Simulation summary

## GaAl8Si (P1)
HSE06 results
density of states within about 0.2 eV of the Fermi level: 0.353 states/eV per atom